formula; symmetry; system; functional; remark; largest spin moment on one atom [μB]
Rb2ReCl6; Fm-3m; (111) surface, 23.0 Å film; r2SCAN; not the ground state; 2.064